Computed values

| Crystal | Symmetry | Case | Theory | Result |
|---|---|---|---|---|
| Ba3Se5V | Pnma | (010) facet, slab: large | the study of adsorption in HSE06+D4 (starting from r2SCAN+rVV10's structures) | H adsorption energy (HSE06+D4) -0.32 eV |
| Ba3Cu8KS8 | Pm | (001) facet | the study of adsorption in HSE06+D4 (starting from r2SCAN's structures) | H adsorption energy (HSE06+D4) 0.62 eV; HSE06-D4 adsorption energy of CH3 1.40 eV; E_ads(H) − E_ads(CH3) (HSE06+D4) -0.78 eV |
| I4In2Mn | I-42m | (001) facet | the study of adsorption in HSE06+D4 (starting from r2SCAN's structures) | H adsorption energy (HSE06+D4) 1.33 eV |
| PrCuGeH | P-3m1 | (01-12) surface | the study of adsorption in HSE06+D4 (starting from r2SCAN's structures) | H adsorption energy (HSE06+D4) -0.51 eV; S adsorption energy (HSE06+D4) -1.93 eV; ΔE_H* − ΔE_S* at the HSE06-D4 level 1.42 eV |